Calculated properties

| Compound | System | Theory | Calculated energy gap [eV] |
|---|---|---|---|
| GaSe | sheet | PBE0@PBE | 3.65 |